DFT results

gas-phase dissociative electron attachment e⁻ + isoprene → CH3C(CH2)CCH2 + H⁻, parent molecule: 2-methyl-1,3-butadiene
functional: B2GP-PLYP-D3(BJ)//ωB97X-D3(BJ)
remark: not checked against measurements
0 K thermochemical limit for the reaction: 3.74 eV

amorphous Al2O3 with 7.2×10¹⁴ OH/cm², reaction C5H7O2* + H* → Hacac at a full inhibitor layer of acetylacetone (enol) (bound by Hacac + OH* → C5H7O2* + H2O; 3.6 per nm²), cell footprint 1.11 nm²
functional: r2SCAN+rVV10
remark: one patch of a glass that a learned potential made; the slab has a lower form
dTS(H–O) of the bond formed in the reaction: 1.23 angstrom
dTS(O–H) of the bond cleaved in the reaction: 1.20 angstrom
shorter of the two scissile oxygen–aluminum bond distances at the transition state: 2.29 angstrom
longer of the two scissile O–Al bond lengths in the TS geometry: 4.60 angstrom
lower bound for the imaginary normal-mode frequency of the first-order saddle point: 766 cm^-1
zero-point vibrational energy correction to the reaction barrier: -0.16 eV

the reaction SiHCl3* → SiCl3* + H* on Si-terminated CoSi2(111) precovered with 9.0 Cl per nm², 1.12 nm² cell
functional: harmonic transition-state theory on RPBE//rev-vdW-DF2
remark: the barrier may be too high, as the path starts above the reactants' lowest state; the surface itself rearranges; the layer rearranges into a higher form than its reference, and a lower one may exist; may include a further rebuilding of the surface; may be too fast, as any rise to the separated fragments isn't counted
base-10 logarithm of the reaction probability per incident gas molecule at 300 °C, if not blocked by the layer: -43.9

cubic GaAs (No. 216), sheared along [11-2] on the (111) plane with hydrostatic pressure held at 4 GPa, remaining stresses relaxed, stress and strain referenced to the hydrostatically compressed crystal
functional: r2SCAN meta-GGA
true shear stress τ at γ = 21%: 5.42 GPa
true shear stress τ at γ = 24.5%: 5.73 GPa
true shear stress τ at γ = 28%: 5.86 GPa
true shear stress τ at γ = 31.5%: 5.92 GPa
true shear stress τ at γ = 35%: 5.85 GPa
true shear stress τ at γ = 38.5%: 5.73 GPa

gas-phase dissociative ionization e⁻ + MoCp2(OMe)2 → MoCp2(OMe)⁺ + OCH3 + 2 e⁻
functional: ωB97M-V//ωB97X-D3(BJ)
remark: not checked against measurements
0 K thermochemical limit for the reaction: 7.78 eV

free pair of neutral copper and gallium atoms, lowest potential curve found, separated-atom asymptote set to zero
functional: scalar-relativistic MP2
remark: not checked against measurements
interaction potential at an internuclear distance of 0.8 Å: 269.5 eV
interaction potential at an internuclear distance of 1.1 Å: 58.59 eV
interaction potential at an internuclear distance of 1.2 Å: 35.42 eV
interaction potential at an internuclear distance of 1.3 Å: 21.53 eV
interaction potential at an internuclear distance of 1.4 Å: 12.78 eV
interaction potential at an internuclear distance of 1.5 Å: 7.144 eV

tetragonal Al3Ti (No. 139), 0.2 at% Ti above stoichiometry, D0_22 (tI8) polymorph
functional: r2SCAN + dilute-defect thermodynamics
remark: this method missed its lab check on diffusion in compounds; a lower path may exist
effective activation energy for divacancy-mediated diffusion along the c axis at 300 °C (formation + migration): 6.47 eV

nitrided SiO2/4H-SiC(11-20), N atom (bonded to 3 Si at 1.73 to 1.89 Å; 1.9 Å from the defect's centre; 0.9 Å into the 4H-SiC from the interface) at a Si dangling bond (backed by two C and one N) (charge -1; 0.4 Å into the 4H-SiC from the interface) in a stack
functional: r2SCAN ΔSCF on HSE06 geometries
remark: atoms' shifts narrowly missed their lab check; one small model of the interface
N 1s core-level shift (CLS) referenced to the same atom in the defect-free cell: -1.20 eV

vitreous Al2SiO5, reaction Si-O + H2O → Si-OH + H-O of one molecule with one Si-O bond, typical-bond average, N = 3
functional: PBE0-D3(BJ) on r2SCAN+rVV10 geometries
remark: the same calculation in r2SCAN+rVV10 missed its lab check on reaction energies; a learned potential made the glass; the search is unsure in glasses with a metal; at some sites the attacked bond doesn't fully break
energy of reaction from the separated gas molecule and glass, negative when energetically favored: 0.73 eV

free pair of neutral magnesium and indium atoms, lowest-energy state found, classical scattering from the repulsive branch, Mg incident on In at rest, as a function of laboratory energy
functional: scalar-relativistic r2SCAN
remark: not checked against measurements
nuclear stopping cross section at 121 eV: 130 eV Å²
nuclear stopping cross section at 364 eV: 235 eV Å²
nuclear stopping cross section at 1212 eV: 385 eV Å²
nuclear stopping cross section at 3635 eV: 549 eV Å²

gas-phase reaction [GaMe2Br]2 → 2 GaMe2Br
functional: a collision-limit estimate on ωB97M-V//PBE0-D3(BJ)
remark: not checked against measurements
log10 k∞ (s⁻¹), upper bound, 200 °C: 8.1
log10 k∞ (s⁻¹), upper bound, 300 °C: 9.9
log10 k∞ (s⁻¹), upper bound, 400 °C: 11.2

rutile (TiO2), interstitial Zn atom
functional: HSE06 hybrid DFT
remark: a lower state may be missing; this method missed its lab check on levels
full width at half maximum of the emission band at room temperature for hole capture at charge +1: 0.67 eV

gas-phase reaction SiI3CH3 → SiI2CH3 + I
functional: a collision-limit estimate on ωB97M-V//PBE0-D3(BJ) with Lindemann falloff
remark: not checked against measurements
log10 of the upper-bound first-order rate constant (s⁻¹) at 300 °C under 100 Pa of N2: -8.8

Chevrel-phase TlMo6S8, r2SCAN-relaxed structure
functional: r2SCAN + SOC
vF (Fermi-surface average): 1.50 ×10⁵ m/s

amorphous Ta2O5 with 4.7 OH per nm², reaction O-H* + Ru(C6H6)(chd) → O-Ru(C6H6)(chd·H)* (Ru(C6H6)(chd) = (benzene)(1,3-cyclohexadiene)ruthenium), 1.27 nm² cell, gas at 10 Pa
functional: transition-state theory on optB88-vdW//r2SCAN+rVV10
remark: r2SCAN+rVV10 missed its lab check on sticking probabilities; a lower path may exist; one patch of a glass that a learned potential made; the slab has a lower form
Arrhenius activation energy for reaction from the adsorbed state (250 °C): 0.47 eV
log10 of the forward rate constant from the adsorbed state (s⁻¹) at 250 °C: 8.0
log10 of the forward turnover frequency in s⁻¹ at 250 °C, neglecting the reverse reaction: 4.2

gas-phase reaction NbOCl3 → NbOCl2 + Cl
functional: ωB97M-V//PBE0-D3(BJ)
remark: not checked against measurements
bond strength as the dissociation enthalpy at T = 298 K: 429.8 kJ/mol
Gibbs free energy change of the reaction at 298 K and 1 bar: 384 kJ/mol
Gibbs free energy change of the reaction at 500 K and 1 bar: 353 kJ/mol
Gibbs free energy change of the reaction at 700 K and 1 bar: 323 kJ/mol

(0001) surface of β-Si3N4 with NH2 and NH coverages of 6.0 and 6.0 nm⁻², Hf atom (in Cl2Hf; bonded to 2 Cl, and to 4 N of the surface) of the adsorbed product of the step N-H* + N-HfCl3* → (N)2HfCl2* + HCl (earlier: HfCl4 binds at N-H and loses Cl as HCl), surface coverage 0.67 nm⁻²
functional: r2SCAN on r2SCAN+rVV10 geometries
remark: the product may have lower forms
net Bader charge of the hafnium atom in the ground state: 2.43 e
Bader charge on Hf in the core-hole state, including the charge of the hole: 2.43 e
ΔN_Bader of the adsorbate (core-hole state minus ground state, overestimates charge transfer): 0.67

gas-phase reaction Al(CH3)ClF → AlF + CH3Cl
functional: rev-vdW-DF2//PBE0-D3(BJ)
remark: the same calculation in ωB97M-V missed its lab check on main-group barriers; a bond opens before this saddle, over an unknown barrier
one-step enthalpy of activation, 298 K: 376.5 kJ/mol

amorphous SiO2 layer between (0001)-oriented ruthenium electrodes with an additional 1.1 oxygen atoms per square nanometre, O atom (bonded to 2 Si at 1.59 to 1.62 Å with an angle of 161°; 5.0 Å into the amorphous SiO2 from the electrode's outer plane) in a stack
functional: r2SCAN ΔSCF
remark: atoms' shifts narrowly missed their lab check; one small model of the interface; the oxide's binding energies are probably too high
EB(O 1s) relative to EF, calibrated to one measured peak: 532.93 eV

thermal ALD of Ru on Ru(0001) using Ru(acac)2(CO)2 and CH3OH, doses: 10 Pa for 2 s then 100 Pa for 10 s, with 5 s purges, acac: acetylacetonate
functional: a mean-field microkinetic model on rev-vdW-DF2 (worse than guessing on published processes)
remark: this model missed its lab check; the model has no sink for the precursor's carbon, so any that stays limits growth; no growth of Ru, with solid C favoured; that may be false, as this functional puts deposition too far uphill
net GPC (Ru, 100 °C): 0.00 atoms/nm²
net GPC (Ru, 200 °C): 0.00 atoms/nm²
net GPC (Ru, 300 °C): 0.00 atoms/nm²
net GPC (Ru, 400 °C): 0.00 atoms/nm²

clean Cu(111), Br atom (in Br2Ge; bonded to Ge, and to 3 Cu of the surface; one of 2 alike) of reacted GeBr4 (split into Br2Ge (on Cu) and 2 × Br (on Cu)), surface coverage 1.14 nm⁻²
functional: r2SCAN+rVV10
remark: other products may be lower
bromine–germanium bond length: 2.75 angstrom
closest Br–Cu contact distance to the surface: 2.56 angstrom
longest adsorbate–surface Br–Cu bond: 2.78 angstrom
height along the surface normal, measured from the adsorbate-free slab's topmost heavy atom: 2.2 angstrom

In-Ga-Zn oxide (amorphous, 4:1:1 metal atomic ratio), Zn atom (bonded to 4 O; 3.74 Å from the defect) at an O vacancy (charge 0; the missing O was bonded to 2 In, 1 Ga and 1 Zn; nearest metals Ga at 1.3 Å, In at 2.0 Å, In at 2.4 Å, Zn at 2.5 Å and In at 3.5 Å)
functional: r2SCAN meta-GGA
remark: such values missed their lab check; a learned potential made the glass
⁶⁷Zn quadrupole coupling C_Q (eQV_zz/h): 28.0 MHz
ηQ: 0.55

zinc-blende InP, Si incorporated on the P sublattice, net charge -1 per defect, number density 1 x 10^20/cm^3, scattering by free charge carriers excluded
functional: PBEsol (partly with r2SCAN force constants) + T-matrix and Boltzmann transport
remark: the same calculation in r2SCAN missed its lab check on dopants that give free carriers; the defect's scattering is probably a little low; the change in the bonds probably reaches beyond the atoms calculated
reduction in lattice thermal conductivity at room temperature: 25 %
defect contribution to the thermal resistivity at room temperature: 6.5 m K/kW

In-Ga-Zn oxide (amorphous, 10:1:1 metal atomic ratio), O atom (neighbours In at 2.10 Å (which has 6 O), In at 2.19 Å (6 O), In at 2.26 Å (6 O), In at 2.37 Å (6 O)), pristine structure from quench run 1, 1 eV line broadening, absolute energy scale set by the measured peak of ZnO
functional: r2SCAN with a full core hole
remark: such values missed their lab check; a learned potential made the glass
O K-edge absorption onset at a cross section of 0.25 Mb: 531.45 eV
O K-edge XAS centroid (528–548 eV): 537.93 eV
E_peak (O K-edge XAS, peak 1 of 2): 533.4 eV
E_peak (O K-edge XAS, 2nd of 2 peaks): 538.0 eV